BH(ads) on W(110); rev-vdW-DF2; shortest B–W bond length between adsorbate and surface: 2.18 Å; length of the B–H bond in the adsorbed state: 1.21 Å